Simulation summary

Compound & System & Theory & Remark & Transition level below conduction band (+2/0, between each charge's most stable site) [eV] \\
\hline
oxygen vacancy (V_O) in low-density amorphous InGaZnO4 (ρ = 5.53 g/cm³) & 168-atom sample no. 6 & DD-PBE0 & a learned potential made the glass; not checked against measurements; corrected for the glass's own relaxation & 0.56 \\